Pb$_2$Si$_2$Se$_3$Te$_3$ (Cm) was studied in r²SCAN+rVV10, where its density of states within about 0.2 eV of the Fermi level equals 0.251 states/eV per atom.